a-SiO₂ (4.1 OH/nm²), SiH2I2 adsorbed on a full inhibitor layer of (dimethylamino)trimethylsilane (bound by SiMe3(NMe2) + H* → SiC3H9* + C2H7N; 2.8 per nm²), 1.45 nm² cell; r²SCAN+rVV10 (remark: not checked against measurements; one patch of a glass that a learned potential made; the slab has a lower form); molecular adsorption energy, E(surface + molecule) − E(surface) − E(molecule) -0.42 eV
HfO₂ (amorphous, 6.7 surface F per nm²), reaction [C2H6N]* + MoCl5 → Cl* + [C2H6N]MoCl4 at a full inhibitor layer of (dimethylamino)trimethylsilane (bound by SiMe3(NMe2) + F* → C2H6N* + SiC3H9F; 2.5 per nm²), 1.19 nm² cell, gas at 10 Pa; transition-state theory on r²SCAN+rVV10 (remark: not checked against measurements; an unconfirmed saddle; in the adsorbed product the ligand only bridges to the surface; one patch of a glass that a learned potential made; other bonds change too; the slab has a lower form; with estimated vibrations); log10(r_net / s⁻¹) per site at 250 °C, competing reactions neglected 2.6; log10(r_net / s⁻¹) per site at 400 °C, competing reactions neglected 1.7; log10(r_net / s⁻¹) per site at 550 °C, competing reactions neglected 1.1
hydroxylated rutile SnO2(110), with 4.7 terminal OH and 4.7 bridging OH per nm², reaction O-H* + RuO4 → O-RuO3(OH)*, 1.29 nm² cell; rev-vdW-DF2//r²SCAN+rVV10 (remark: r2SCAN+rVV10 missed its lab check on barriers; sensitive to the slab's thickness); activation energy from the adsorbed state 1.09 eV; saddle-point energy relative to the isolated reactants 0.74 eV
amorphous Si₃N₄ film surface with NH₂ and NH site densities of 4.3 and 4.3 nm⁻², respectively, reaction N-H* + Ru(EtCp)2 → N-Ru(EtCp)* + EtCpH (Ru(EtCp)2 = bis(ethylcyclopentadienyl)ruthenium) at a full inhibitor layer of 1,2-ethanedithiol (bound by ethanedithiol + NH2* → C2H5S2* + NH3; 3.4 per nm²), less one molecule per cell,, 1.16 nm² cell; rev-vdW-DF2//r²SCAN+rVV10 (remark: not checked against measurements; a lower path may exist; an unconfirmed saddle; its edge-sharing tetrahedra may be unusually reactive; one patch of a glass that a learned potential made; the reference layer relaxed to a lower form; the slab has a lower form); saddle-point energy relative to the isolated reactants 2.16 eV; activation energy from the adsorbed state 2.95 eV; ΔE‡ shift of the TS level by the inhibitor (inhibited − uninhibited, best site on each) 0.54 eV
OH-terminated disordered RuO₂ layer on Ru(0001) at 3.8 OH/nm², modelling native ruthenium oxide, bis(ethylcyclopentadienyl)ruthenium adsorbed on a full inhibitor layer of acetylacetone (enol) (bound by Hacac + OH* → C5H7O2* + H2O; 2.5 per nm²), less one molecule per cell,, 1.57 nm² cell, gas at 10 Pa; transition-state theory on r²SCAN+rVV10 (remark: not checked against measurements; one patch of a glass that a learned potential made; with estimated vibrations); base-10 logarithm of the equilibrium fractional coverage of the intact adsorbate at 250 °C, without reactions -2.8
clean Cu(111) surface, reaction Ru(acac)3 → C15H20O6Ru* + H* (by C-H scission; Ru(acac)3 = tris(acetylacetonato)ruthenium), 1.48 nm² cell, gas at 10 Pa; transition-state theory on optB88-vdW//r²SCAN+rVV10 (remark: r2SCAN+rVV10 missed its lab check on sticking probabilities; a lower, reacted state exists; with estimated vibrations); Arrhenius E_a of the reaction from the adsorbed state at 250 °C 0.89 eV; log10 of the surface reaction rate constant relative to the adsorbed state, k in s⁻¹, T = 250 °C 4.1; log k_b (base 10, backward reaction, s⁻¹) at 250 °C 2.4; base-10 logarithm of the reactive sticking coefficient, 250 °C -9.7
OH-covered wurtzite CoO(0001) (5.7 bridging OH/nm²) as a model for the native oxide on Co, H2 adsorbed on a full inhibitor layer of ethanol (bound by EtOH + OH* → C2H5O* + H2O; 5.7 per nm²), 1.40 nm² cell, gas at 10 Pa; transition-state theory on r²SCAN+rVV10 (remark: this method missed its lab check on layers' densities and losses; includes a rearrangement of the surface; the reference surface relaxed to a lower form); base-10 logarithm of the equilibrium fractional coverage of the intact adsorbate at 250 °C, without reactions -8.9
clean (100)-oriented TiN surface, reaction Mo(cht)(CO)3 → C10H7MoO3* + H* (by C-H scission, on the surface's metal atoms; Mo(cht)(CO)3 = tricarbonyl(cycloheptatriene)molybdenum) at a full inhibitor layer of trimethoxy(propyl)silane (bound by Si(nPr)(OMe)3 → SiC5H13O2* + CH3O*; 1.7 per nm²), 1.78 nm² cell, gas at 10 Pa; transition-state theory on optB88-vdW//r²SCAN+rVV10 (remark: not checked against measurements; an unconfirmed saddle; assumes that the H is carried off; with estimated vibrations); log10(r_net / s⁻¹) per site at 150 °C, competing reactions neglected -13.5; log10(r_net / s⁻¹) per site at 250 °C, competing reactions neglected -11.6; log10(r_net / s⁻¹) per site at 350 °C, competing reactions neglected -10.2
clean Co(0001) surface, reaction Ru(EtCp)2 → Ru(EtCp)* + EtCp* (Ru(EtCp)2 = bis(ethylcyclopentadienyl)ruthenium) at a full inhibitor layer of trimethoxy(propyl)silane (bound by Si(nPr)(OMe)3 → SiC6H15O3* + ½ H2; 1.4 per nm²), less one molecule per cell,, 1.47 nm² cell; optB88-vdW//r²SCAN+rVV10 (remark: not checked against measurements; from a constrained structure, not a true saddle); saddle-point energy relative to the isolated reactants 0.42 eV; ΔE‡ shift of the TS level by the inhibitor (inhibited − uninhibited, best site on each) 0.87 eV
Si₀.₅Ge₀.₅(100):OH,H with OH on Si and H on Ge in each dimer, alternating sides along the row, reaction MoO2Cl2 → MoOCl2(H)* + O* (in which the surface's Si-Ge bond parts, with what it took from the surface in brackets, with further changes of bonds), 1.22 nm² cell; HSE06-D3(BJ)//r²SCAN+rVV10 (remark: r2SCAN+rVV10 missed its lab check on barriers; one random arrangement of the alloy); saddle-point energy relative to the isolated reactants 0.01 eV
Si(100)-(2×1), with one NH2 and one H on each dimer, and every NH2 on the same side of the row, reaction N-H* + Hf(MeCp)2Me(OMe) → N-Hf(MeCp)2(OMe)* + CH4 (Hf(MeCp)2Me(OMe) = methoxo(methyl)bis(methylcyclopentadienyl)hafnium), 1.18 nm² cell, gas at 10 Pa; transition-state theory on r²SCAN+rVV10 (remark: this method missed its lab check on sticking probabilities; crowded by its periodic images); Arrhenius E_a of the reaction from the adsorbed state at 250 °C 1.01 eV; log10(A / s⁻¹) for the reaction from the adsorbed state at 250 °C 11.5; log10 of the surface reaction rate constant relative to the adsorbed state, k in s⁻¹, T = 250 °C 1.7
amorphous TiO₂ with 4.1 OH per nm² after the reaction O-H* + Ru(C₆H₆)(chd) → O-Ru(C₆H₆)(chd·H)*, reaction Ru(C6H6)(chd·H)* + H2 → RuH(C6H6)* + chd·H2, 1.46 nm² cell, gas at 10 Pa; transition-state theory on r²SCAN+rVV10 (remark: not checked against measurements; one patch of a glass that a learned potential made); E_A (Arrhenius) for volatile product desorption at 250 °C 0.54 eV; log10(ν_des / s⁻¹) of the gaseous product at 250 °C 16.6; log10 of the rate coefficient for desorption of the gaseous product in s⁻¹ at 250 °C 11.4
Mo(110), with half a layer of O in threefold hollows (2×1), reaction [C6H5N]H* + Ru(EtCp)2 → [C6H5N]Ru(EtCp)* + EtCpH (Ru(EtCp)2 = bis(ethylcyclopentadienyl)ruthenium) at a full inhibitor layer of aniline (bound by aniline → C6H6N* + ½ H2; 3.9 per nm²), 1.82 nm² cell, gas at 10 Pa; transition-state theory on r²SCAN+rVV10 (remark: not checked against measurements; from a constrained structure, not a true saddle; with estimated vibrations); log10(A / s⁻¹) for the reaction from the adsorbed state at 250 °C 13.5; log10 of the surface reaction rate constant relative to the adsorbed state, k in s⁻¹, T = 250 °C -42.8
clean W(110) surface, HfCl4 adsorbed on a full inhibitor layer of benzoic acid (bound by PhCOOH → C7H5O2* + ½ H2; 2.0 per nm²), less one molecule per cell,, 1.48 nm² cell; transition-state theory on rev-vdW-DF2//r²SCAN+rVV10 (remark: not checked against measurements; with estimated vibrations); molecular desorption activation energy from the local Arrhenius slope at 250 °C 3.08 eV; 150 °C rate constant for desorption as the intact molecule, as log10(k/s⁻¹) -18.4; 250 °C rate constant for desorption as the intact molecule, as log10(k/s⁻¹) -11.4; 350 °C rate constant for desorption as the intact molecule, as log10(k/s⁻¹) -6.6
a-Al₂O₃ (7.2 OH/nm²), reaction O-H* + MoCl5 → O-MoCl4* + HCl at a full inhibitor layer of (dimethylamino)dimethyl(3,3,3-trifluoropropyl)silane (bound by SiMe2(C2H4CF3)(NMe2) + H* → SiC5H10F3* + C2H7N; 1.8 per nm²), 1.11 nm² cell; optB88-vdW//r²SCAN+rVV10 (remark: not checked against measurements; an unconfirmed saddle; one patch of a glass that a learned potential made; the slab has a lower form); saddle-point energy relative to the isolated reactants 0.32 eV; activation energy from the adsorbed state 1.19 eV; ΔE‡ shift of the TS level by the inhibitor (inhibited − uninhibited, best site on each) 1.55 eV
hydroxylated monoclinic ZrO2(-111), with 4.5 bridging OH per nm², carrying the product of O-H* + Ru(EtCp)(dmpd) → O-Ru(EtCp)* + Hdmpd, reaction Ru(EtCp)* + H2 → RuH(EtCp)* + H* (with that H on an atom that held the fragment), 1.33 nm² cell; r²SCAN+rVV10 (remark: not checked against measurements; a barrierless path may exist; includes a rearrangement of the surface; the adsorbed and transition states count from slightly different forms of the surface; the reference surface relaxed to a lower form; the surface rearranged as it relaxed); activation energy from the adsorbed state 0.36 eV